DFT results

* Nb₂LaSrO₆ (I4̄2m): DFT (r2SCAN) atomic volume 13.2 Å³/atom
* LaFBr₂ (P6₃/mmc), [112̄0] axis strained uniaxially by -0.75%: PET-MAD-S 1.6+D3(BJ) (machine-learned potential) atomic volume 26.5 Å³/atom
* Pt₆NbTa₂Mg₃ (Cmmm): DFT (r2SCAN) atomic volume 15.8 Å³/atom
* InAgMgSi (Cm): DFT (LDA) atomic volume 20.0 Å³/atom